Simulation summary

Q: What does PBE give for HfCrAl (Pm)?
A: The length of lattice vector a is 5.130 Å, the unit-cell edge length b is 8.493 Å, the lattice parameter c is 5.136 Å and the β (conventional cell) is 119.6 deg.

Task: estimate the PBE result for TiMo3N4 (P-6m2).
Answer: length of lattice vector a 2.857 Å, lattice parameter c 11.34 Å, calculated density 8.120 g/cm^3, nearest-neighbor distance averaged over all atoms 2.151 Å, minimum first-shell distance around Ti 2.159 Å and maximum first-shell bond length around titanium 2.159 Å

Task: estimate the r2SCAN result for Y2ScAlN4 (P2/m) (at 6 GPa).
Answer: length of lattice vector a 5.597 Å, unit-cell edge length b 3.230 Å, lattice parameter c 5.625 Å, calculated density 5.315 g/cm^3, nearest-neighbor distance averaged over all atoms 2.241 Å and minimum first-shell distance around Sc 2.233 Å

Task: estimate the rev-vdW-DF2 result for CdSn$_3$S$_4$ (P4mm).
Answer: length of lattice vector a 7.046 Å, lattice parameter c 3.994 Å, calculated density 4.998 g/cm^3 and nearest-neighbor distance averaged over all atoms 2.656 Å

Q: What does PBEsol give for In$_3$PAsSb (Cm)?
A: The length of lattice vector a is 14.41 Å, the unit-cell edge length b is 4.343 Å, the lattice parameter c is 6.141 Å, the calculated density is 5.463 g/cm^3, the nearest-neighbor distance averaged over all atoms is 2.605 Å and the β (conventional cell) is 115.2 deg.

Q: What does PBEsol give for Li12Mn4SO11 (Amm2) (+2% biaxial strain in the (010) plane) (remark: not the ground state)?
A: The length of lattice vector a is 3.632 Å, the unit-cell edge length b is 12.66 Å, the lattice parameter c is 13.15 Å, the calculated density is 2.807 g/cm^3, the nearest-neighbor distance averaged over all atoms is 1.901 Å and the minimum first-shell distance around S is 2.224 Å.

Task: estimate the PBEsol result for Ba$_2$SnTiO$_6$ (Amm2) (+0.5% [001] uniaxial strain).
Answer: length of lattice vector a 8.024 Å, unit-cell edge length b 5.766 Å, lattice parameter c 5.821 Å, calculated density 6.624 g/cm^3, nearest-neighbor distance averaged over all atoms 2.118 Å and minimum first-shell distance around Sn 2.044 Å

Task: estimate the PBE result for SnGe$_2$SiO$_8$ (Cmm2) (+2% equibiaxial strain in (001)).
Answer: length of lattice vector a 6.436 Å, unit-cell edge length b 6.563 Å, lattice parameter c 5.833 Å, calculated density 5.661 g/cm^3, nearest-neighbor distance averaged over all atoms 1.875 Å and minimum first-shell distance around O 1.819 Å